Simulation summary

According to r2SCAN, BiMg2O6Y [R3] has a stiffness coefficient c15 of -9.5 GPa.

At the r2SCAN level, orthorhombic GaO5ScSr2 shows a stiffness coefficient c44 of 67.8 GPa, a stiffness coefficient c55 of 51.5 GPa and a stiffness coefficient c66 of 65.2 GPa.

According to r2SCAN+rVV10 and r2SCAN, GeNO2 [Pm] has a stiffness coefficient c46 of 1.0 GPa.

According to r2SCAN+rVV10 and r2SCAN, In2SbP [I-42d] has a stiffness coefficient c11 of 81.5 GPa, a stiffness coefficient c12 of 44.7 GPa, a stiffness coefficient c13 of 45.3 GPa, a stiffness coefficient c33 of 80.1 GPa, a stiffness coefficient c44 of 37.2 GPa and a stiffness coefficient c66 of 35.9 GPa.

According to r2SCAN, F5GaMg [C2221] has a stiffness coefficient c11 of 126 GPa, a stiffness coefficient c12 of 52.8 GPa, a stiffness coefficient c13 of 66.1 GPa, a stiffness coefficient c22 of 155 GPa, a stiffness coefficient c23 of 70.4 GPa and a stiffness coefficient c33 of 150 GPa.

At the r2SCAN level, Ge7Si9 [Pm] shows a stiffness coefficient c11 of 150 GPa, a stiffness coefficient c12 of 53.8 GPa, a stiffness coefficient c13 of 53.6 GPa, a stiffness coefficient c22 of 180 GPa, a stiffness coefficient c23 of 25.6 GPa and a stiffness coefficient c33 of 179 GPa.

At the r2SCAN level, CuAuIn2S4 [Fmm2] shows a stiffness coefficient c44 of 27.2 GPa, a stiffness coefficient c55 of 20.7 GPa and a stiffness coefficient c66 of 7.2 GPa.

According to r2SCAN, GaS5ScSr2 [Cmc21] has a stiffness coefficient c44 of 25.9 GPa, a stiffness coefficient c55 of 40.7 GPa and a stiffness coefficient c66 of 34.7 GPa.

According to r2SCAN+U and HSE06, MoO6Sc2V [R3] has a stiffness coefficient c15 of -13.0 GPa.

According to r2SCAN+rVV10 and r2SCAN, AgBaBiSr [F-43m] has a stiffness coefficient c11 of 65.2 GPa, a stiffness coefficient c12 of 17.6 GPa and a stiffness coefficient c44 of 17.5 GPa.

According to r2SCAN+rVV10 and r2SCAN, AsGePSi [P3m1] has a stiffness coefficient c11 of 159 GPa, a stiffness coefficient c12 of 33.1 GPa, a stiffness coefficient c13 of 14.3 GPa, a stiffness coefficient c33 of 24.2 GPa, a stiffness coefficient c44 of 10.2 GPa and a stiffness coefficient c14 of 5.9 GPa.

According to r2SCAN, As3Cd2PSi2 [C2] has a stiffness coefficient c11 of 117 GPa, a stiffness coefficient c12 of 56.2 GPa, a stiffness coefficient c13 of 38.4 GPa, a stiffness coefficient c22 of 111 GPa, a stiffness coefficient c23 of 53.3 GPa and a stiffness coefficient c33 of 125 GPa.

According to r2SCAN+rVV10 and r2SCAN, NH4Be2(BO3)F2 (ABBF) [R3] has a stiffness coefficient c15 of 1.1 GPa.

At the r2SCAN+rVV10 and r2SCAN level, Ba2SnSb2 [Cmc21] shows a stiffness coefficient c44 of 13.7 GPa, a stiffness coefficient c55 of 17.4 GPa and a stiffness coefficient c66 of 16.8 GPa.

At the r2SCAN+U and HSE06 level, CaGe2VO7 [C2] shows a stiffness coefficient c44 of 49.2 GPa, a stiffness coefficient c55 of 81.0 GPa, a stiffness coefficient c66 of 60.9 GPa, a stiffness coefficient c15 of 3.5 GPa, a stiffness coefficient c25 of 32.3 GPa and a stiffness coefficient c35 of 16.6 GPa.

At the r2SCAN level, GeNb2O6 [Cc] shows a stiffness coefficient c46 of 9.8 GPa.

According to r2SCAN, AsPRu [Pmn21] has a stiffness coefficient c11 of 296 GPa, a stiffness coefficient c12 of 45.2 GPa, a stiffness coefficient c13 of 118 GPa, a stiffness coefficient c22 of 434 GPa, a stiffness coefficient c23 of 111 GPa and a stiffness coefficient c33 of 367 GPa.

According to r2SCAN, GaNaO4Si [P63] has a stiffness coefficient c11 of 118 GPa, a stiffness coefficient c12 of 46.6 GPa, a stiffness coefficient c13 of 19.4 GPa, a stiffness coefficient c33 of 89.9 GPa and a stiffness coefficient c44 of 30.7 GPa.